Computed values

According to r2SCAN molecular dynamics, the recoil ejection of Br from the surface of aminated monoclinic HfO2(001), with 3.8 bridging NH2 and 3.8 bridging OH per nm², then modified (NH2 replaced by Br: 2.8 per nm²) (kick along the outward normal to the Br atom, which has 2 Br-Hf bonds to the surface and lies 0.15 Å below the highest atom, 1.06 nm² cell at 0 K) (remark: not checked against measurements; it probably comes clear as an ion, and the cost of making it neutral is counted; from the kinematics of one elastic head-on hit from behind, so not a sputtering threshold) has a minimum He ion energy to give the threshold recoil of 32.5 eV, a minimum Ne ion energy to give the threshold recoil of 9.16 eV, a minimum Ar ion energy to give the threshold recoil of 6.64 eV, a minimum Kr ion energy to give the threshold recoil of 5.90 eV, a minimum Xe ion energy to give the threshold recoil of 6.27 eV and a minimum electron energy to give the threshold recoil of 182 keV.
At the r2SCAN molecular dynamics level, the recoil ejection of O from the surface of bare α-MoO3(010) (kick along the outward normal to the O atom, which has 2 O-Mo bonds to the surface and lies 1.95 Å below the highest atom, 1.29 nm² cell at 0 K) (remark: not checked against measurements; from the kinematics of one elastic head-on hit from behind, so not a sputtering threshold) shows a minimum He ion energy to give the threshold recoil of 15.7 eV, a minimum Ne ion energy to give the threshold recoil of 10.2 eV, a minimum Ar ion energy to give the threshold recoil of 12.3 eV, a minimum Kr ion energy to give the threshold recoil of 18.7 eV, a minimum Xe ion energy to give the threshold recoil of 26.0 eV and a minimum electron energy to give the threshold recoil of 68.8 keV.
At the r2SCAN molecular dynamics level, the recoil ejection of O from the surface of initially bare cubic TaN(100), then modified (added O: 2.6 per nm²) (kick along the outward normal to the O atom, which has 1 O-Ta bond to the surface and is outermost, 0.77 nm² cell at 0 K) (remark: not checked against measurements; r2SCAN probably overstates the slab's magnetism; from the kinematics of one elastic head-on hit from behind, so not a sputtering threshold) shows a minimum He ion energy to give the threshold recoil of 14.0 eV, a minimum Ne ion energy to give the threshold recoil of 9.09 eV, a minimum Ar ion energy to give the threshold recoil of 11.0 eV, a minimum Kr ion energy to give the threshold recoil of 16.7 eV, a minimum Xe ion energy to give the threshold recoil of 23.2 eV and a minimum electron energy to give the threshold recoil of 61.7 keV.